According to DFT-PBEsol, GeSi3 (R3m) has a theoretical bandgap of 0.42 eV.
At the DFT-PBE level, w-BN (P63mc) (at 2.5 GPa) shows a theoretical bandgap of 5.17 eV. Experiment gives BN (hexagonal (h-BN), P63/mmc) at ambient pressure a band gap of 5.8 eV (reflection).
According to HSE06@PBE, ordered CdS₀.₅Te₀.₅ (No. 115) has a theoretical bandgap of 1.24 eV.
At the HSE06@PBE level, GeC (No. 166) ((0001) biaxial strain, ε = +1.2%) shows a theoretical bandgap of 1.28 eV.